First-principles data

CH2N* dissociation to HCN* and H* on C54-phase TiSi2(131) with mixed Si/Ti termination (indexed with a < b < c) was studied in harmonic transition-state theory on optB88-vdW//rev-vdW-DF2 (remark: the same calculation in rev-vdW-DF2 missed its lab check on barriers; the surface itself rearranges), where its log10 of the backward rate constant in s⁻¹ (300 °C, per site at unit coverages) equals 8.4.

the reaction Mo((CH3)3CN)2(N(CH3)2)2* → Mo((CH3)3CN)(N(CH3)2)2* + (CH3)3CN* on Mo(110) precovered with 9.1 O per nm² (slab area 1.75 × 10⁻¹⁴ cm² per cell) was studied in harmonic transition-state theory on RPBE//rev-vdW-DF2, where its log10 of the backward rate constant in s⁻¹ (300 °C, per site at unit coverages) equals -17.4 and its log10 of the reaction probability per collision from the gas (300 °C, if the layer doesn't block it) equals -32.5.

surface decomposition of AlClI3* to AlClI2* + I* on the Al termination of Al3Ta(110) was studied in harmonic transition-state theory on RPBE//rev-vdW-DF2, where its log10 of the backward rate constant in s⁻¹ (300 °C, per site at unit coverages) equals 4.0.

Within harmonic transition-state theory on rev-vdW-DF2, the reaction NH3* + F* → NH2* + HF* on the Ru(0001) surface (remark: this method missed its lab check on barriers) is found to have a log10 of the backward rate constant in s⁻¹ (300 °C, per site at unit coverages) of 10.2.

Within harmonic transition-state theory on rev-vdW-DF2, the H-transfer step N2H4(ad) + hfac(ad) → NH2NH(ad) + hfacH(ad) on the (111) facet of Rh (Hhfac: hexafluoroacetylacetone (enol), hfac: hexafluoroacetylacetonate) (remark: this method missed its lab check on barriers; the saddle has no imaginary mode on a rigid slab) is found to have a log10 of the backward rate constant in s⁻¹ (300 °C, per site at unit coverages) of 10.8.

the decomposition of surface-bound SiI2CH3 to surface-bound CH3 and SiI2 on silicon-terminated tetragonal MoSi2(112) was studied in harmonic transition-state theory on rev-vdW-DF2 (remark: this method missed its lab check on barriers; a pose with a barely broken bond is lower; only an estimate, as no saddle converged), where its log10 of the backward rate constant in s⁻¹ (300 °C, per site at unit coverages) equals 1.9.

*CHC → *C2 + *H on the Al/Co-terminated CoAl(110) facet was studied in harmonic transition-state theory on optB88-vdW//rev-vdW-DF2 (remark: the same calculation in rev-vdW-DF2 missed its lab check on barriers; the program warned about an electronic state), where its log10 of the backward rate constant in s⁻¹ (300 °C, per site at unit coverages) equals 3.8.

Within harmonic transition-state theory on r2SCAN+rVV10//rev-vdW-DF2, H abstraction from adsorbed SiH3OC(CH3)(CHC(CH3)(O)), giving SiH2OC(CH3)(CHC(CH3)(O))* + H*, on Ir(111) (remark: the same calculation in rev-vdW-DF2 missed its lab check on barriers; a pose with a barely broken bond is lower; the barrier may be far too high, as the path may not begin at the reactant's lowest pose; it probably has a faster way to split; no saddle was found on the path; further bonds break past the saddle) is found to have a log10 of the backward rate constant in s⁻¹ (300 °C, per site at unit coverages) of -10.5.

Within harmonic transition-state theory on optB88-vdW//rev-vdW-DF2, the reaction Nb(N(CH3)2)* + H* → Nb* + HN(CH3)2* on Si-terminated NbSi2(10-12) (remark: the same calculation in rev-vdW-DF2 missed its lab check on barriers; the surface itself rearranges) is found to have a log10 of the backward rate constant in s⁻¹ (300 °C, per site at unit coverages) of 6.2.

the step in which adsorbed NiCl2 and adsorbed SiH3 react to give adsorbed NiCl and adsorbed SiH3Cl on Ni/Si-terminated NiSi(111) was studied in harmonic transition-state theory on optB88-vdW//rev-vdW-DF2 (remark: the same calculation in rev-vdW-DF2 missed its lab check on barriers; further bonds break past the saddle), where its log10 of the backward rate constant in s⁻¹ (300 °C, per site at unit coverages) equals 12.8.

Within harmonic transition-state theory on r2SCAN+rVV10//rev-vdW-DF2, the reaction Mo(NH3)* → Mo* + NH3* on Mo/N-terminated β-Mo2N(001) (remark: the same calculation in rev-vdW-DF2 missed its lab check on barriers; the program warned about an electronic state) is found to have a log10 of the backward rate constant in s⁻¹ (300 °C, per site at unit coverages) of 8.1.

Within harmonic transition-state theory on r2SCAN+rVV10//rev-vdW-DF2, AlH(CH3)2Cl* + TiCl3* → Al(CH3)2Cl* + TiHCl3* on Al3Ti(110) (Al termination) (remark: the same calculation in rev-vdW-DF2 missed its lab check on barriers; an adsorbate has partly split; further bonds break past the saddle) is found to have a log10 of the backward rate constant in s⁻¹ (300 °C, per site at unit coverages) of 6.5.